Calculated properties

NpSi2 [I41/amd] was studied in GGA-PBEsol, where its volumetric elastic modulus equals 123 GPa, its G equals 74 GPa and its elastic modulus (E) equals 185 GPa.
Within r2SCAN meta-GGA, CaZrN2 [R-3m] is found to have a volumetric elastic modulus of 175 GPa, a G of 133 GPa and an elastic modulus (E) of 319 GPa.
TlZnF3 [Pm-3m, #221] was studied in r2SCAN+rVV10, where its volumetric elastic modulus equals 92 GPa, its G equals 37 GPa and its elastic modulus (E) equals 97 GPa.
Within r2SCAN+rVV10, CsK4Br5 [Immm, #71] is found to have a volumetric elastic modulus of 16 GPa, a G of 8 GPa and an elastic modulus (E) of 21 GPa.
TiPt [Pnma, #62] was studied in r2SCAN meta-GGA, where its volumetric elastic modulus equals 187 GPa, its G equals 60 GPa and its elastic modulus (E) equals 163 GPa.
potassium tetrafluorocuprate(II) [Cmce, #64] was studied in r2SCAN+rVV10, where its volumetric elastic modulus equals 47 GPa, its G equals 21 GPa and its elastic modulus (E) equals 55 GPa. In experiments on K2CuF4 (tetragonal), the bulk modulus is 37.63 GPa (298 K, adiabatic, Hill average of single-crystal constants, Brillouin scattering) and the shear modulus is 20.28 GPa (298 K, Hill average of single-crystal constants, Brillouin scattering).
Within r2SCAN meta-GGA, Rb2LiAlF6 [Fm-3m, #225] is found to have a volumetric elastic modulus of 51 GPa, a G of 18 GPa and an elastic modulus (E) of 49 GPa.
YNi2Ge2 [I4/mmm] was studied in r2SCAN meta-GGA, where its volumetric elastic modulus equals 130 GPa, its G equals 55 GPa and its elastic modulus (E) equals 145 GPa.
Within r2SCAN meta-GGA, Cs3LiS2 [P21/m, #11] is found to have a volumetric elastic modulus of 17 GPa, a G of 7 GPa and an elastic modulus (E) of 18 GPa.
RuAl2 [I4/mmm, #139] was studied in r2SCAN meta-GGA, where its volumetric elastic modulus equals 185 GPa, its G equals 139 GPa and its elastic modulus (E) equals 333 GPa.
Within GGA-PBEsol, Hf3Ta2Ir3 [P63/mcm] is found to have a volumetric elastic modulus of 215 GPa, a G of 78 GPa and an elastic modulus (E) of 208 GPa.
ZrPtSi [Pnma] was studied in r2SCAN meta-GGA, where its volumetric elastic modulus equals 197 GPa, its G equals 108 GPa and its elastic modulus (E) equals 275 GPa.
Within r2SCAN meta-GGA, wurtzite-derived beryllium silicon nitride is found to have a volumetric elastic modulus of 236 GPa, a G of 188 GPa and an elastic modulus (E) of 446 GPa.
Within r2SCAN+rVV10, SrCa2SnS4 [P2/m, #10] is found to have a volumetric elastic modulus of 60 GPa, a G of 36 GPa and an elastic modulus (E) of 91 GPa.
Within r2SCAN meta-GGA, ThTiO4 [I41/amd] is found to have a volumetric elastic modulus of 165 GPa, a G of 52 GPa and an elastic modulus (E) of 141 GPa.
Within r2SCAN+rVV10, BaCaSb [I4/mmm] is found to have a volumetric elastic modulus of 32 GPa, a G of 23 GPa and an elastic modulus (E) of 55 GPa.
chromium(II) iodide [P-31m, #162] was studied in r2SCAN+rVV10, where its volumetric elastic modulus equals 38 GPa, its G equals 10 GPa and its elastic modulus (E) equals 28 GPa.
Within r2SCAN meta-GGA, RaZn2Si2 [I4/mmm, #139] is found to have a volumetric elastic modulus of 64 GPa, a G of 45 GPa and an elastic modulus (E) of 109 GPa.
Within r2SCAN+rVV10, Tl3BiTe3 [R3c, #161] is found to have a volumetric elastic modulus of 29 GPa, a G of 13 GPa and an elastic modulus (E) of 33 GPa.